Computed values

| Formula | Space group | Theory | Formation energy from the elements [eV atom⁻¹] |
|---|---|---|---|
| In9Al2GaTe3Se9 | P31m | PBE+D3(BJ) | -0.43 |